cubic Cs3TeO4H (P-43m) | mBJ | electron effective mass: 1.54 m0